Compound; Symmetry; Case; Method; Formation energy [eV]
La3Rh2PtSn3; P31m; neutral Sn-on-Rh antisite, 27-atom cell, from the pure elements; r2SCAN; 0.91